G0W0@ωB97X-D3(BJ)//ωB97X-D3(BJ) gives gaseous Hf(iPr)(OMe)3 (name: isopropyltrimethoxohafnium) (remark: not checked against measurements) a binding energy of occupied level 19, counted from the highest, with levels of like energy grouped of 30.0 eV.
G0W0@ωB97X-D3(BJ)//ωB97X-D3(BJ) gives gaseous Cr(acac)3 (name: tris(acetylacetonato)chromium) (remark: not checked against measurements) a binding energy of occupied level 19, counted from the highest, with levels of like energy grouped of 14.0 eV, a binding energy of occupied level 20, counted from the highest, with levels of like energy grouped of 14.1 eV, a binding energy of occupied level 21, counted from the highest, with levels of like energy grouped of 14.3 eV, a binding energy of occupied level 22, counted from the highest, with levels of like energy grouped of 14.8 eV, a binding energy of occupied level 23, counted from the highest, with levels of like energy grouped of 14.9 eV and a binding energy of occupied level 24, counted from the highest, with levels of like energy grouped of 15.0 eV.